Simulation summary

ZnCd4S4Te (space group No. 160) by r2SCAN => calculated energy gap between occupied and unoccupied states 0.129 eV
ordered InSe0.5S0.5 (space group No. 10), (100) surface plane, d_slab = 13.9 Å by optPBE-vdW => work function φ 5.46 eV